Computed values

## monoclinic hafnium dioxide in P2₁/c, W_{Hf}–Hᵢ center, net spin 1 μB at charge -2 and 0 μB at charge -3
HSE06 results
remark: such barriers missed their lab check, and real ones can be far lower
classical activation energy for electron capture at charge -2, from the CC diagram: 0.04 eV
Marcus-theory energy barrier to electron capture, initial charge -2: 0.04 eV

## alpha-Al2O3 in R-3c, Ge on Al's site, net spin 1 μB at charge -2 and 0 μB at charge -3
DD-r2SCAN results
remark: one charge is never the lowest (negative U); one vibration describes it poorly; such barriers missed their lab check, and real ones can be far lower
classical activation energy for electron capture at charge -2, from the CC diagram: 0.07 eV
Marcus-theory energy barrier to electron capture, initial charge -2: 0.04 eV

## wurtzite AlN in P63mc, Au on Al's site, net spin 1 μB at charge -1 and 0 μB at charge -2
HSE06 results
remark: the carrier changes its orbital on the way; from an extrapolated curve; such barriers missed their lab check, and real ones can be far lower
height of the crossing point above the initial-state minimum in the configuration coordinate diagram, hole capture at q = -2: 1.37 eV

## β-Si3N4 in P63/m, C on Si's site next to a vacancy of N, on the N site with 3 Si neighbours at a mean 1.74 Å, net spin 1 μB at charge -2 and 0 μB at charge -3, in a metastable form at charge -3
HSE06 results
remark: the same atoms are lower as another defect; such barriers missed their lab check, and real ones can be far lower
classical activation energy for electron capture at charge -2, from the CC diagram: 0.11 eV
Marcus-theory energy barrier to electron capture, initial charge -2: 0.12 eV

## anatase titania in I4₁/amd, Zn_{Ti} center, net spin 1 μB at charge -1 and 0 μB at charge -2
HSE06 results
remark: one charge is never the lowest (negative U); such barriers missed their lab check, and real ones can be far lower
classical activation energy for electron capture at charge -1, from the CC diagram: 0.22 eV

## monoclinic gallia, S_{O} center, on the O site with 3 Ga neighbours at a mean 1.91 Å, net spin 1 μB at charge +3 and 0 μB at charge +2
HSE06 results
remark: one charge is never the lowest (negative U); the host also self-traps holes; such barriers missed their lab check, and real ones can be far lower
height of the crossing point above the initial-state minimum in the configuration coordinate diagram, hole capture at q = +2: 0.07 eV
nonradiative hole capture barrier in the Marcus approximation, charge state +2 before capture: 0.08 eV

## diamond cubic silicon in Fd3̄m, Sn_{Si}–Zn_{Si} center, net spin 1 μB at charge -1 and 0 μB at charge -2
HSE06 results
remark: such barriers missed their lab check, and real ones can be far lower
classical activation energy for electron capture at charge -1, from the CC diagram: 0.01 eV
Marcus-theory energy barrier to electron capture, initial charge -1: 0.01 eV
nonradiative hole capture barrier in the Marcus approximation, charge state -2 before capture: 1.14 eV

## B1 magnesia, Ga_{Mg} center, net spin 1 μB at charge 0 and 0 μB at charge -1
DD-r2SCAN results
remark: one charge is never the lowest (negative U); from an extrapolated curve; such barriers missed their lab check, and real ones can be far lower
classical activation energy for electron capture at charge 0, from the CC diagram: 0.02 eV

## ordered Hf₀.₅Zr₀.₅O₂ in Pc, C_{O} center, on the O site with 2 Hf + 2 Zr neighbours at a mean 2.19 Å, net spin 0 μB at charge +4 and 1 μB at charge +3, in a metastable form at charge +4
HISS results
remark: it has rearranged away from the named sites; from an extrapolated curve; such barriers missed their lab check, and real ones can be far lower
classical activation energy for electron capture at charge +4, from the CC diagram: 0.77 eV

## IGZO in P2/m, Hf_{In}–Oᵢ center, with its cations ordered, on the In site with 6 O neighbours at a mean 2.19 Å, net spin 0 μB at charge +1 and 1 μB at charge 0, in a metastable form at charge +1
HSE06 results
remark: a lower electronic state was found; one charge is never the lowest (negative U); such barriers missed their lab check, and real ones can be far lower
height of the crossing point above the initial-state minimum in the configuration coordinate diagram, hole capture at q = 0: 0.01 eV

## 4H-SiC in P63mc, Sc on Si's site next to interstitial C, on the quasi-cubic site of Si, net spin 0 μB at charge +3 and 1 μB at charge +2
HSE06 results
remark: the same atoms are lower as another defect; one charge is never the lowest (negative U); an unsure charge correction; such barriers missed their lab check, and real ones can be far lower
height of the crossing point above the initial-state minimum in the configuration coordinate diagram, hole capture at q = +2: 0.03 eV
nonradiative hole capture barrier in the Marcus approximation, charge state +2 before capture: 0.03 eV

## α-quartz silicon dioxide, N_{O}–Liᵢ center, net spin 1 μB at charge -1 and 0 μB at charge -2, in a metastable form at charge -1
HISS results
remark: one charge is never the lowest (negative U); the pair isn't bound at some charges; one vibration describes it poorly; such barriers missed their lab check, and real ones can be far lower
classical activation energy for electron capture at charge -1, from the CC diagram: 1.51 eV
Marcus-theory energy barrier to electron capture, initial charge -1: 0.15 eV

## tetragonal strontium titanium oxide in I4/mcm, Ir_{Ti} center, net spin 2 μB at charge +1 and 1 μB at charge 0
HSE06 results
remark: the carrier changes its orbital on the way; depends on the cell's size; may include a distortion of the host itself; from an extrapolated curve; such barriers missed their lab check, and real ones can be far lower
classical activation energy for electron capture at charge +1, from the CC diagram: 0.19 eV
height of the crossing point above the initial-state minimum in the configuration coordinate diagram, hole capture at q = 0: 0.19 eV

## bixbyite indium sesquioxide in Ia3̄, N_{O}–V_{O} center, net spin 1 μB at charge +2 and 0 μB at charge +1, in a metastable form at charge +2
DD-r2SCAN results
remark: one charge is never the lowest (negative U); the host also self-traps holes; such barriers missed their lab check, and real ones can be far lower
height of the crossing point above the initial-state minimum in the configuration coordinate diagram, hole capture at q = +1: 0.12 eV
nonradiative hole capture barrier in the Marcus approximation, charge state +1 before capture: 0.03 eV

## A-type lanthanum(III) oxide, Oᵢ center, net spin 1 μB at charge +1 and 0 μB at charge 0
HISS results
remark: one charge is never the lowest (negative U); the carrier changes its orbital on the way; from an extrapolated curve; such barriers missed their lab check, and real ones can be far lower
classical activation energy for electron capture at charge +1, from the CC diagram: 2.45 eV

## monoclinic zirconium oxide, Sr_{Zr} center, net spin 1 μB at charge -1 and 0 μB at charge -2
r²SCAN results
remark: one charge is never the lowest (negative U); the host also self-traps holes; from an extrapolated curve; such barriers missed their lab check, and real ones can be far lower
height of the crossing point above the initial-state minimum in the configuration coordinate diagram, hole capture at q = -2: 0.08 eV
nonradiative hole capture barrier in the Marcus approximation, charge state -2 before capture: 0.12 eV